{"formula": "Li3LaNb4O12", "sg": "Im-3", "case": "Nb-site Zr (Zr_Nb), 1/8 substitution", "xc": "HSE06", "substitutional energy [eV]": -2.49}
{"formula": "CrPd14Ag", "sg": "P4/mmm", "case": "neutral vacant Pd site (Va_Pd) (site 1 of 5), 32 atoms per supercell", "xc": "r²SCAN", "N(E) within ~0.4 eV of EF [states/eV per atom]": 1.174, "spin polarization around the Fermi energy [%]": 29.99, "largest on-site spin moment [μ_B]": 3.410}
{"formula": "CrIr2Rh(100)", "sg": "I4/mmm", "case": "3.8 Å thick film", "xc": "PBEsol", "surface energy σ [J/m^2]": 3.21}
{"formula": "ZrAuInSn", "sg": "Pmmm", "case": "neutral Zr-on-Au antisite, 32-atom cell", "xc": "r²SCAN", "avg. 1NN radial relaxation around the defect (+ outward, − inward) [angstrom]": 0.013, "maximum host-atom displacement [angstrom]": 0.147}
{"formula": "Co2Pt6Ni", "sg": "Fmmm", "xc": "PBEsol", "heat of formation [eV per atom]": -0.09}
{"formula": "Sn3Si4C3", "sg": "P1", "case": "C-site P (P_C) (site 3 of 3), 1/9 substitution", "xc": "LDA", "remark": "doubtful: it includes the strain energy of another functional's geometry", "substitutional energy [eV]": -0.89}
{"formula": "SrPb2F6", "sg": "Immm", "xc": "r²SCAN+rVV10+SOC", "average electron effective mass [m₀]": 0.91}
{"formula": "Ta5Sn(010)", "sg": "Cmmm", "case": "20.5 Å thick film", "xc": "MS-B86bl", "remark": "doubtful: it includes the strain energy of another functional's geometry", "surface energy σ [J/m^2]": 3.06}
{"formula": "Ru2RhAl3", "sg": "P-3m1", "case": "neutral Al vacancy (next to 2 Rh and 6 Ru), 36-atom cell, from the pure elements", "xc": "MACE-MPA-0 (machine-learned potential)", "formation enthalpy [eV]": 3.96}
{"formula": "Pb3O4", "sg": "Pbam", "xc": "HISS", "calculated widest DOS gap near the Fermi level EF [eV]": 2.259, "calculated HOMO-LUMO gap [eV]": 2.259, "observed": "Pb3O4 (red lead, P42/mbc): band gap = 2.25 eV"}
{"formula": "CaMg2Rh", "sg": "Pnma", "case": "neutral Mg antisite on the Ca site (Mg_Ca), 32 atoms per supercell", "xc": "r²SCAN", "avg. 1NN radial relaxation around the defect (+ outward, − inward) [angstrom]": -0.072, "maximum host-atom displacement [angstrom]": 0.120}
{"formula": "Mg3Ni2In2(0001)", "sg": "R-3m", "case": "13.9 Å thick film", "xc": "HSE06", "calculated VBM–CBM gap [eV]": 0.00}
{"formula": "CoCu3Al6(11-20)", "sg": "P3m1", "case": "8.1 Å thick film", "xc": "WC", "calculated VBM–CBM gap [eV]": 0.00}
{"formula": "BaCuSbTe3", "sg": "P2_1/m", "xc": "N12-SX", "calculated Eg^dir [eV]": 1.164}
{"formula": "SrAgIn2(11-20)", "sg": "R-3m", "case": "9.3 Å thick film", "xc": "HSE06", "calculated VBM–CBM gap [eV]": 0.00}
{"formula": "LaH2Cl", "case": "neutral vacant H site (Va_H) (6-fold site) in a sheet, 72-atom cell, chemical potentials of the pure elements", "xc": "r²SCAN", "formation enthalpy [eV]": 1.12}